Calculated properties

With hybrid DFT (HSE06), we obtain for the (101̄10) face of TiMgN₂ [R3̄m] (terminated by N over MgTi, from the bulk band edges) an ionization potential of 4.7 eV.
Calculations on a chemically disordered alloy of Ti₀.₈₇₅Hf₀.₁₂₅O₂ [Pbca] with DFT (r2SCAN) yield a mean nearest neighbour distances (Ti–O) of 1.97 Å and a mean nearest neighbour distances (Hf–O) of 2.06 Å.
Calculations on the Sr–Ti complex (Sr(Hf)–Ti(Hf)) in ordered Hf₀.₅Zr₀.₅O₂ [Pc] (alloy with ordered site occupancy) with DFT (r2SCAN) (remark: the host may rearrange around Sr_Hf–Ti_Hf(0)) yield a binding energy (positive if they attract) (Sr_Hf(0) + Ti_Hf(0) → Sr_Hf–Ti_Hf(0)) of 0.68 eV.
Calculations on AgGeH2F8 [P-1] with r²SCAN+rVV10 yield an energy above hull of 60 meV/atom, a cohesive energy of 3.53 eV/atom and a density of 4.04 g/cm³.
With DFT (r2SCAN), we obtain for the (101̄1) face of Pt₅Ca [P6/mmm] (terminated by a half-occupied layer of Pt over Pt and Pt and, on the other side, terminated by a half-occupied layer of Pt over CaPt₂) a mean surface energy of 1.79 J/m² and a mean tensile surface stress averaged over directions of 1.7 N/m.
Calculations on I substituting for Se in BaSe₃ [P4̄2₁m] (on the 4e position, fractional coordinates 0.19, 0.69, 0.48) with r²SCAN+rVV10 with HSE06 band edges yield a transition level above valence band (+1/0) of 0.97 eV, a transition level below conduction band (+1/0) of 0.94 eV, a transition level above valence band (0/-1) of 1.42 eV and a transition level below conduction band (0/-1) of 0.50 eV.
Calculations on N on C's site next to O on C's site in 3C-SiC [F-43m] with hybrid DFT (HSE06) yield a binding energy (positive if they attract) (Fermi level at the valence band's top) of -0.88 eV, a binding energy (positive if they attract) (Fermi level at mid-gap) of -0.88 eV, a binding energy (positive if they attract) (Fermi level at the conduction band's bottom) of -0.17 eV and a binding energy (positive if they attract) (between neutral defects) of -0.17 eV.
With DD-RSH-CAM, we obtain for an O-site vacancy in PoO₂ [Fm3̄m] a transition level above valence band (+2/0) of 2.35 eV and a transition level below conduction band (+2/0) of 0.48 eV.
Calculations on the (101) face of Pd₂₁Ge₈ [I4₁/a] (terminated by Pd over Pd₂Ge) with DFT (r2SCAN) yield a surface energy of 1.4 J/m2.
Calculations on a neutral Pd-site vacancy in Al₂Pd₄YCa [P6̄m2] (Wyck. 2h, x/a = 1/3, y/b = 2/3, z/c = 0.19, Pd-rich chemical potentials) with DFT (r2SCAN) yield a unrelaxed formation energy of 1.84 eV and a change of net moment of 0.0 μB.
With DFT (r2SCAN), we obtain for the (001) face of α-FeP₄ (terminated by 2 P over Fe, from the bulk band edges) an ionization potential of 5.3 eV.
Calculations on S vacancy in Cu2SiS3 [Cmc21] (site 8b at 0.16 0.18 0.38) with r²SCAN with HSE06 band edges (remark: further charges may be stable) yield a unpaired electrons (charge 0) of 0.00, a unpaired electrons (charge -1) of 1 and a unpaired electrons (charge -2) of 0.00.